* rhombohedral MnZnO3 (R32), +3% biaxial strain in the (0001) plane, other dimensions held: LDA largest on-site spin moment 2.545 μ_B
* monoclinic ordered Ge0.125Si0.875C (Pm), on the lattice of SnSi7C8: HSE06@PBE theoretical band gap E_g 3.0 eV
* orthorhombic MgSnO2 (Imma), +1% uniaxial strain along [010]: SevenNet-l3i5+D3(BJ) (machine-learned potential) energy relative to the unstrained structure 0.912 meV atom⁻¹, tension-positive uniaxial stress 1.761 GPa
* cubic MoSi (P213): WC (remark: doubtful: it includes the strain energy of another functional's geometry) formation energy per atom -0.4 eV atom⁻¹